## amorphous SiO2 with 4.1 OH/nm², band of the torsion of OH bonded to Si (the lower in wavenumber of 2 such; one mode per cell) at the reacting site after the step O-H* + SiMe3(OEt) → O-SiMe2(OEt)* + CH4, supercell cross-section 1.5 nm²
r2SCAN+rVV10 results
remark: such values missed their lab check in r2SCAN+rVV10; one small patch, and a learned potential made the glass; the product may have lower forms
harmonic vibrational frequency: 754 1/cm
harmonic wavenumber ν̃ of the deuterated analogue (D instead of H): 541 1/cm

## OH-terminated α-Al2O3(0001) with 15.3 bridging OH nm⁻², band of the skeletal bend at C bonded to O and Ru (mixed with the skeletal bend at Ru bonded to six C and O; the 2nd highest in wavenumber of 3 such; 2 modes per cell) at the reacting site after the step Ru(dmbd)(CO)3 → Ru(dmbd)(CO)2* + CO (dmbd = 2,3-dimethylbutadiene), supercell cross-section 1.4 nm²
rev-vdW-DF2 results
remark: such values missed their lab check in r2SCAN+rVV10; the product may have lower forms; less sure, as it couples to atoms that were held
intensity-weighted centroid of the harmonic frequencies: 508 1/cm

## HfZrO4 [Pc], interstitial H next to interstitial H, polar orthorhombic phase, Hf and Zr in alternate (001) planes, charge -2, C1 symmetry, local vibrational mode: the 2nd highest of 6
RPBE at r2SCAN's lattice results
harmonic vibrational frequency (96-site supercell, single k-point): 1560 1/cm

## SH/H-terminated Ge(100)-(2×1) (one of each per dimer, all SH on the same side of the dimer row), band of the torsion of SH bonded to Ge (one mode per cell) at the reacting site before the step S-H* + HfCl4 → S-HfCl3* + HCl, supercell cross-section 1.3 nm²
r2SCAN+rVV10 results
harmonic vibrational frequency: 307 1/cm
harmonic wavenumber ν̃ of the deuterated analogue (D instead of H): 222 1/cm

## 1 ML Ge/Si(001)-2×1, otherwise clean, band of the bend of GeH bonded to Ge and two Si (2 modes per cell) at the reacting site after the step SiH2* → SiH* + H* (bridging neighbouring atoms of two dimers in one row (Ge and Ge)), supercell cross-section 2.4 nm²
r2SCAN+rVV10 results
remark: the product may have lower forms
intensity-weighted centroid of the harmonic frequencies: 569 1/cm
harmonic wavenumber ν̃ of the deuterated analogue (D instead of H): 407 1/cm

## AlN(10-10) passivated with one NH2 group on every outermost Al and one H atom on every outermost N, band of the rock of CH3 bonded to C (mixed with the rock of CH2 bonded to C and N; the lower in wavenumber of 2 such; 2 modes per cell) at the reacting site after the step N-H* + Hf(NEtMe)4 → N-Hf(NEtMe)3* + HNEtMe, supercell cross-section 0.9 nm²
DFT (PBEsol) results
remark: the product may have lower forms
intensity-weighted centroid of the harmonic frequencies: 753 1/cm

## zinc-blende ZnS [F-43m], Ag on Zn's site next to interstitial H, charge 0, C3v symmetry, local vibrational mode: the 2nd highest of 4, a bend or wag of H across its bond to S, 2-fold degenerate
PBEsol at r2SCAN's lattice results
harmonic vibrational frequency (64-site supercell, single k-point): 527 1/cm

## uncovered InAs(110), band of the antisymmetric deformation of CH3 bonded to Si (mixed with the antisymmetric deformation of CH3 bonded to N; 7 modes per cell) at the reacting site after the step SiMe3(NMe2) → SiMe3* + NMe2*, supercell cross-section 1.6 nm²
r2SCAN+rVV10 results
remark: the product may have lower forms
intensity-weighted centroid of the harmonic frequencies: 1433 1/cm
harmonic wavenumber ν̃ of the deuterated analogue (D instead of H): 1034 1/cm

## β-Si3N4(0001) with 6.0 NH2 and 6.0 NH per nm², loss peak (mostly the antisymmetric N-H stretch of weakly hydrogen-bonded NH2 bonded to Si) in the infrared difference spectrum (after less before, reacting groups only, field normal to the surface, 20 cm-1 line width) of the step N-H* + SiCl4 → N-SiCl3* + HCl, 1.5 nm² cell
r2SCAN+rVV10 results
remark: such values missed their lab check in r2SCAN+rVV10; the product may have lower forms
harmonic vibrational frequency: 3601 1/cm

## hydroxylated (-111)-oriented monoclinic HfO2 surface with 2.3 × 10¹⁴ terminal and 2.3 × 10¹⁴ bridging OH per cm², band of the Si-O stretch of O bonded to two Hf and Si (one mode per cell) at the reacting site after the step O-H* + SiMe3(NMe2) → O-SiMe3* + HNMe2, supercell cross-section 1.3 nm²
DFT (PBEsol) results
remark: such values missed their lab check in r2SCAN+rVV10; the product may have lower forms
harmonic vibrational frequency: 870 1/cm

## uncovered GaN(10-10), band of the antisymmetric Ga-N stretch of N bonded to three Ga and Hf (the 3rd highest in wavenumber of 3 such; one mode per cell) at the reacting site after the step HfCl4 → HfCl3* + Cl*, supercell cross-section 1.0 nm²
rev-vdW-DF2 results
remark: the product may have lower forms; less sure, as it couples to atoms that were held
harmonic vibrational frequency: 536 1/cm

## amorphous InGaZnO4 with 6.9 OH/nm², band of the bend of OH bonded to Ga and In (the 2nd highest in wavenumber of 4 such; one mode per cell) at the reacting site before the step O-H* + MoO2Cl2 → O-MoO2Cl* + HCl, supercell cross-section 1.2 nm²
rev-vdW-DF2 results
remark: such values missed their lab check in r2SCAN+rVV10; one small patch, and a learned potential made the glass
harmonic vibrational frequency: 918 1/cm

## bare Ir(111) surface, band of the antisymmetric Pt-C stretch of CH3 bonded to Pt (2 modes per cell) at the reacting site after the step Pt(MeCp)Me3 → C9H15Pt* + H* (Pt(MeCp)Me3 dissociates at a C-H bond of the ring's methyl), supercell cross-section 1.0 nm²
r2SCAN+rVV10 results
remark: such values missed their lab check in r2SCAN+rVV10; the product may have lower forms
intensity-weighted centroid of the harmonic frequencies: 554 1/cm
harmonic wavenumber ν̃ of the deuterated analogue (D instead of H): 507 1/cm

## 4H-SiC [P63mc], B on Si's site next to interstitial O, 4H polytype, charge -1, Cs symmetry, local vibrational mode: the 3rd highest of 5
r2SCAN meta-GGA results
remark: may lie within the host's longitudinal optical band
harmonic frequency: 988 1/cm
harmonic LVM frequency for ¹⁰B instead of ¹¹B at the defect B site: 1005 1/cm
ω_harm (¹⁶O→¹⁸O at defect O): 985 1/cm
ω_harm (one ¹²C → ¹³C, 1.42 Å from defect O): 979 1/cm

## uncovered TiN(100), band of the Ti-Cl stretch of Cl bonded to Ti (one mode per cell) at the reacting site after the step HfCl4 → HfCl3* + Cl*, supercell cross-section 1.2 nm²
DFT (PBEsol) results
remark: such values missed their lab check in r2SCAN+rVV10; the product may have lower forms; less sure, as it couples to atoms that were held
harmonic vibrational frequency: 315 1/cm

## hydroxylated h-La2O3(0001) slab carrying 10.0 OH groups per nm², band of the O-H stretch of hydrogen-bonded OH bonded to two La (one mode per cell) at the reacting site before the step O-H* + HfCl4 → O-HfCl3* + HCl, supercell cross-section 1.2 nm²
r2SCAN+rVV10 results
remark: such values missed their lab check in r2SCAN+rVV10; one of several forms of this termination
harmonic vibrational frequency: 3675 1/cm
harmonic wavenumber ν̃ of the deuterated analogue (D instead of H): 2674 1/cm